Computed values

Crystal & Symmetry & System & Functional & Remark & Result \\
\hline
TiPdAu & I4mm & -0.5% biaxial strain in the (110) plane & PBEsol & - & frequency of the lowest Γ-point optical mode (negative values denote imaginary frequencies) 134.8 cm^-1 \\
Mo2AsP & Imm2 & - & SevenNet-0 (machine-learned potential) & without LO-TO splitting & highest-frequency Γ mode without LO–TO splitting 385 cm^-1 \\
SiGe & No. 115 & uniaxially strained by +3% along [100] & GFN1-xTB (tight binding) & - & E$_{strain}$ 6.286 meV per atom; tension-positive uniaxial stress 2.811 GPa \\
GeSc$_{2}$Te$_{4}$ & No. 166 & +1.5% (0001) biaxial strain & Hartree-Fock & - & theoretical energy band gap 5.8 eV \\
Rb$_{3}$CdH$_{5}$ & No. 140 & +2.4% (001) biaxial strain & PBEsol & - & E$_{strain}$ 1.725 meV per atom; average in-plane normal stress (+ tensile, − compressive) 0.538 GPa \\
RbTaF$_{6}$ & No. 225 & - & WC & - & theoretical direct band gap 6.591 eV \\
Cs$_{2}$ZnMgI$_{2}$Br$_{4}$ & No. 139 & - & r2SCAN & without LO-TO splitting & highest-frequency Γ mode without LO–TO splitting 239 cm^-1 \\
RbAgSnCl6 & P312 & - & r2SCAN & - & theoretical energy band gap 2.2 eV \\
SrZn$_{2}$Ge$_{2}$ & No. 164 & cell parameters taken from SrSn$_{2}$Ge$_{2}$ & r2SCAN & - & average nearest-neighbor distance ⟨d$_{NN}$⟩ 2.783 Å; average nearest-neighbor distance at the 4-coordinate Zn site 2.756 Å \\
Cd$_{3}$Zn$_{2}$STe$_{4}$ & No. 8 & -1.2% (010) biaxial strain & HSE06 & - & frequency of the lowest Γ-point optical mode (negative values denote imaginary frequencies) 34.37 cm^-1 \\
Rb2Li2MgZnSe4 & C222 & - & r2SCAN & - & theoretical energy band gap 2.8 eV \\
FeB-type TiSi & No. 62 & ε$_{biax}$ = +1% in the (001) plane, all other strains zero & LDA & - & near-Fermi-level density of states (DOS, window half-width ≈ 0.2 eV) 0.321 states/eV per atom \\